DFT results

C diffusion along the coincidence interface of Ir(111) with Ti-terminated TiN(111), matched at 16:13 surface cells, rotated by 13.9°, TiN strained by 0.8% and 0.8%
functional: r2SCAN
remark: this method missed its lab check; an idealized interface
energy of the interstitial C above the most stable state of C there: 0.00 eV